First-principles data

formula & space group & theory & off-diagonal share of the lattice thermal conductivity at 300 K from r2SCAN Boltzmann transport [%] & ratio of maximum to minimum directional lattice thermal conductivity at 300 K from the Boltzmann transport equation with the r2SCAN functional & minimum over directions of the lattice thermal conductivity κ$_l$ at 300 K from r2SCAN Boltzmann transport [W/(m K)] & r2SCAN BTE mode-averaged phonon linewidth normalized by frequency at 300 K [%] & avg. lattice thermal conductivity (LTC) at 300 K with the r2SCAN meta-GGA [W/(m K)] \\
\hline
Mg5Se4S & Immm & Boltzmann equation in r2SCAN & 6.35 & 1.23 & 5.13 & 3.23 & 5.69 \\